First-principles data

MnRuSe2 in P-4m2, sheet, 1 layer by HSE06+D3(BJ) (remark: doubtful: this k-mesh is coarse for a metal) -> work function 4.66 eV
UAsTe(100) surface in No. 129, 6.1 Å thick layer by PBEsol -> mean distance to the closest neighbouring atom 2.929 Å, film thickness measured between the outermost atomic centers 4.210 Å, closest atom–atom distance 2.794 Å